Computed values

According to PET-OMAD-S (machine-learned potential), CdHgTe2 [P3m1] (remark: without LO-TO splitting) has a highest zone-center phonon frequency of 143 cm-1.
According to r2SCAN+rVV10, NiAu [P4/mmm] (spins ferromagnetic) has a largest spin moment on one atom of 0.527 μB.
At the HSE06@PBE level, zinc-blende InP [F-43m] (-4.5% biaxial strain in the (001) plane, other dimensions held) shows a calculated smallest direct gap of 1.599 eV. Experimentally, unstrained InP (zinc-blende, F-43m) has a band gap of 1.29 eV.
According to DFT-PBE, orthorhombic MnFe$_{2}$CoNi$_{8}$ [Pmm2, orthorhombic] (+2.4% uniaxial strain parallel to [010]) has a volume of 11 Å³/atom.